First-principles data

- BaSrI4 (R-3m): HSE06 frequency of the highest optical mode at Γ in the computed cell 92.67 1/cm
- Mn2Sb2Sr (P-3m1), +2% biaxial strain in (0001), no Poisson relaxation: SevenNet-l3i5 (machine-learned potential) (remark: not the ground state) lowest ω_opt(Γ) (< 0 if imaginary) 43.55 1/cm